formula	space group	method	ΔE$_f$ [eV/atom]
TiVSi$_4$	F222, no. 22	DFT (LDA)	-0.61